Calculated properties

[PBEsol ΔSCF on r2SCAN+rVV10 geometries] bare CoSi2(111), ending in a Si-Co-Si trilayer, C atom (in C5O5W; bonded to O and W; one of 5 alike) of reacted W(CO)6 (split into C5O5W (on Co and Si) and CO (on Co)), coverage 0.91 per nm² (remark: its lab check passed, but had no case like this; other products may be lower): C 1s XPS peak position on a Fermi-referenced binding-energy scale calibrated with one measured line = 286.06 eV
[r2SCAN+rVV10] unsupported (-111) nanosheet comprising 5 cationic layers of m-Hf0.5Zr0.5O2 (P21/c), Hf/Zr alternating plane by plane, coverage of 4 added O (as peroxide) per 44 Å² on each face (remark: not checked against measurements): mean bond length of peroxide O bound to 2 cations (at the face with the higher vacuum level) = 2.15 Å, mean Bader charge of peroxide O bound to 2 cations (at the face with the higher vacuum level) = -0.66 e, mean bond length of peroxide O bound to 3 cations (at the face with the higher vacuum level) = 2.22 Å, mean Bader charge of peroxide O bound to 3 cations (at the face with the higher vacuum level) = -0.74 e
[r2SCAN ΔSCF on r2SCAN+rVV10 geometries] clean a-InGaZnO4 slab, Cl atom (bonded to Ti) of intact adsorbed TiCl4, areal coverage of 0.86 per square nanometer (remark: not checked against measurements; one small patch, and a learned potential made the glass): Cl 2p3/2 core-electron binding energy shift (ΔCEBE) relative to Cl bound to Ti in an isolated TiCl4 molecule = -1.82 eV, ΔBE_initial(Cl 2p3/2) vs. Cl bonded to Ti in TiCl4(g) = -0.43 eV, Cl 2p3/2 final-state shift (screening part only) vs. Ti-bonded Cl in TiCl4(g) = -1.39 eV
[r2SCAN+rVV10] P42/nmc-phase HfO2 whose cation sites are 3.12% Mg and whose O sites are 1.56% vacant, the vacancies compensating the dopant, in-plane lattice fixed to the polar phase's (001) plane at -1% biaxial strain, most stable orientation of this phase, one Hf31MgO63 special quasirandom structure (remark: the tetragonal cell is distorted, and is tetragonal only on average): mean Bader net atomic charge on magnesium = 1.77 e, mean Bader net atomic charge on hafnium = 2.73 e, mean Bader net atomic charge on oxygen = -1.37 e
[LDA] polar orthorhombic HfO2 (space group 29) with cation-site Y at 6.25% and compensating O vacancies on 1.56% of the O sublattice, (001) film with εxx = εyy = +3% in the film plane, one quasirandom Hf30Y2O63 supercell, monodomain, index 1 for the long axis, index 3 for the polarization direction relative to fluorite (remark: not checked against measurements): e33 = -2.27 C m⁻², e31 = -2.96 C m⁻², e32 = -1.86 C m⁻², e15 = -0.61 C m⁻², e24 = 0.38 C m⁻²
[B2GP-PLYP-D3(BJ)//ωB97X-D3(BJ)] the gas-phase dissociative electron attachment e⁻ + Ti(NMe2)(OH)2 → Ti(NMe2)(OH)⁻ + OH (remark: not checked against measurements; spin-contaminated): thermochemical threshold at 0 K = 5.07 eV
[r2SCAN] amorphous indium gallium zinc oxide with an atomic ratio of In:Ga:Zn = 5:1:3, O atom (bonded to 2 In and 1 Zn; to 1 In and 2 Zn without the defect; 2.85 Å from the defect) at interstitial H (charge -1; as a hydroxyl; nearest metals Zn at 2.4 Å, In at 2.6 Å, Zn at 2.6 Å, In at 2.7 Å and Zn at 2.9 Å) (remark: not checked against measurements; a learned potential made the glass; it may ionize in a larger cell; metals trap two of the electrons, and in HSE06 such forms are almost never as stable as charge +1; includes a lasting rearrangement of the glass; without the cell's charged background, about 0.2 eV higher per unit of positive charge; with the core hole its sign may differ): initial-state chemical shift of the O 1s binding energy from its mean in the defect-free film = -1.04 eV, initial-state ΔBE(O 1s) vs. the same atom without the defect = -0.46 eV
[rev-vdW-DF2//r2SCAN+rVV10] amorphous SiO2 surface bearing 4.1 OH groups per nm², full inhibitor layer of aniline (bound by aniline + OH* → C6H6N* + H2O), 1.45 nm² surface unit cell, packing density 3.4 molecules/nm² (remark: r2SCAN+rVV10 missed its lab check on layers' densities and losses; one patch of a glass that a learned potential made; the full layer is unfavourable at 200 °C and 100 Pa; the slab has a lower form; this layer may not form): average reaction energy per molecule = 0.18 eV, reaction energy of putting back the most weakly held molecule = 0.28 eV